- Be2Br3I [Cm, No. 8], at the lattice parameters of Be2Cl3I: rVV10 softest optical mode frequency at q = 0 (negative if unstable) 63.48 cm^-1
- InAlSe2 [C2/c, No. 15]: GGA-PBEsol softest optical mode frequency at q = 0 (negative if unstable) -33.87 cm^-1
- Al4AsBi3 [R3m]: GGA-PBEsol softest optical mode frequency at q = 0 (negative if unstable) 28.88 cm^-1
- lonsdaleite Si, uniaxial strain ∥ [0001]: +1%: GFN1-xTB (tight binding) softest optical mode frequency at q = 0 (negative if unstable) 93.46 cm^-1
- SrCdOTe [P6_3mc, No. 186], at the lattice parameters of SrZnOTe: r²SCAN softest optical mode frequency at q = 0 (negative if unstable) 45.71 cm^-1, mean clamped-ion dielectric constant 5.646, isotropically averaged refractive index n(λ → ∞) 2.376
- ZrNbWPd [Immm, No. 71], uniaxial strain ∥ [010]: -1%: GGA-PBEsol softest optical mode frequency at q = 0 (negative if unstable) 57.86 cm^-1
- ZrNiCuIn [F-43m]: GGA-PBEsol softest optical mode frequency at q = 0 (negative if unstable) 124.4 cm^-1
- CaLaZnNbO6 [P1, No. 1]: r²SCAN softest optical mode frequency at q = 0 (negative if unstable) 55.77 cm^-1, mean clamped-ion dielectric constant 4.699, isotropically averaged refractive index n(λ → ∞) 2.168
- TaNb3 [Cmcm, No. 63]: MACE-MPA-0 (machine-learned potential) softest optical mode frequency at q = 0 (negative if unstable) 90.49 cm^-1
- Mg3Zn2S3Se2 [R3m, No. 160]: r²SCAN softest optical mode frequency at q = 0 (negative if unstable) 35.19 cm^-1, mean clamped-ion dielectric constant 4.687, isotropically averaged refractive index n(λ → ∞) 2.165, birefringence n∥ − n⊥ relative to the optic axis -0.066
- AgZn2 [P-3m1, No. 164]: AM05 softest optical mode frequency at q = 0 (negative if unstable) 80.48 cm^-1
- Ti6ZnGa [Pm-3, No. 200]: PET-OMAD-S (machine-learned potential) softest optical mode frequency at q = 0 (negative if unstable) 138.7 cm^-1
- Co3Si [P63/mmc], +3% biaxial strain in the (10-10) plane, other dimensions held: GGA-PBEsol softest optical mode frequency at q = 0 (negative if unstable) 19.64 cm^-1
- ZrNiSn [P6_3mc, No. 186]: MACE-MPA-0 (machine-learned potential) softest optical mode frequency at q = 0 (negative if unstable) 111.2 cm^-1
- KY2NbO6 [C2/m], on the lattice of KLa2NbO6: r²SCAN softest optical mode frequency at q = 0 (negative if unstable) -47.41 cm^-1
- AlIn3P2AsSb [P1, No. 1], uniaxial strain ∥ [010]: +1%: HSE06 softest optical mode frequency at q = 0 (negative if unstable) 62.43 cm^-1